First-principles data

monoclinic Cd$_{2}$Zn$_{3}$Te$_{2}$Se$_{3}$ (space group Cm, #8) by HSE06 → calculated E$_{gap}$ 0.86 eV